Crystal; Space group; System; Theory; Remark; Result
Ba2F2BrI; P4mm; neutral F interstitial, 24-atom cell; DFT (PBEsol); -; "calculated max. energy gap near EF 3.246 eV; calculated occupied-unoccupied gap 0.000 eV"
Fe3Al4; C2/m; -; DFT (r2SCAN); -; E_form -0.3 eV/atom
RbC; Pnma; neutral carbon vacancy defect (VC) (5-fold site), 32-atom cell; hybrid DFT (HSE06); -; "mean radial displacement of the defect's first coordination shell (positive outward) -0.483 Å; maximum displacement of a host atom from its unrelaxed position 0.485 Å"
Bi3InTe6; Cmc21; (010) surface plane, 7.6 Å film; hybrid DFT (HSE06); -; γ_surf 0.1 J/m^2
CsCoF3; P63/mmc; -; hybrid DFT (HSE06); doubtful: the run may have ended in a false, metastable or unconverged electronic or spin state; E_form -2.7 eV/atom
Ga6Al2N5P3; Pm; -; DFT (r2SCAN); -; "a-axis length 5.912 Å; lattice constant b 3.413 Å; c-axis length 11.19 Å"
In5N4P; R3m; -; DFT (PBEsol); -; lowest zone-center optical phonon frequency (negative if imaginary) 36.70 cm^-1
CaMnF6; C2/m; (010) surface plane, 5.7 Å film; DFT (LDA); doubtful: it includes the strain energy of another functional's geometry; γ_surf 0.6 J/m^2
Fe2AlSi; P4/mmm; substitutional copper on the iron site (CuFe), 1 in 16; DFT (PBEsol); -; substitution energy E_sub 0.8 eV
BeZnSe2; Pmc21; (010) surface, 6.6 Å film; DFT (LDA); -; electron affinity (EA) 3.6 eV
Rb3K2LiBi2; R-3m; -; DFT (PBEsol); doubtful: the gap is so narrow that the bands may be inverted; hole eff. mass (directional harmonic avg.) 1.044 mₑ
Pb2SSe; P4/nmm; (101) surface plane, 12.3 Å film; r2SCAN+SOC; doubtful: this method may have relaxed the cell to another structure than the given one; ionization energy 4.6 eV